CrGaSe$_3$ in P2$_1$/m, no. 11, two-dimensional crystal, 1-layer slab
functional: PBEsol+DMFT
largest persistent d-electron local moment in the paramagnet: 3.239 μB
largest unscreened (instantaneous) d-shell local moment: 3.438 μB

LaFe in R-3m, (11-20) surface, 3.9 Å film
functional: PBEsol+DMFT
largest persistent d-electron local moment in the paramagnet: 0.669 μB
largest unscreened (instantaneous) d-shell local moment: 1.932 μB

HfCrAlC in P-6m2, no. 187, Pb substitutional on Al (next to 6 Al and 6 Cr), on 1 of 8 sublattice sites
functional: PBEsol+DMFT
largest persistent d-electron local moment in the paramagnet: 1.157 μB
largest unscreened (instantaneous) d-shell local moment: 2.252 μB

Mo$_3$Pb in Pm-3n, no. 223
functional: PBEsol+DMFT
largest persistent d-electron local moment in the paramagnet: 0.112 μB
largest unscreened (instantaneous) d-shell local moment: 1.780 μB
quasiparticle mass enhancement factor m*/m$_b$: 1.134

CaFeIrP$_2$ in I-4m2, no. 119
functional: PBEsol+DMFT
largest persistent d-electron local moment in the paramagnet: 0.298 μB
largest unscreened (instantaneous) d-shell local moment: 1.685 μB

β-GaSe in P63/mmc, Cr substituting for Ga, 1 in 16
functional: PBEsol+DMFT
largest persistent d-electron local moment in the paramagnet: 3.753 μB
largest unscreened (instantaneous) d-shell local moment: 3.931 μB

CaCrO$_3$ in Pnma, no. 62
functional: PBEsol+DMFT
remark: not the ground state
largest persistent d-electron local moment in the paramagnet: 1.811 μB
largest unscreened (instantaneous) d-shell local moment: 2.311 μB
quasiparticle mass enhancement factor m*/m$_b$: 3.442

MgTi(101) surface in P4/nmm, no. 129, 8.2 Å thick layer
functional: PBEsol+DMFT
largest persistent d-electron local moment in the paramagnet: 0.580 μB
largest unscreened (instantaneous) d-shell local moment: 1.825 μB
quasiparticle mass enhancement factor m*/m$_b$: 1.330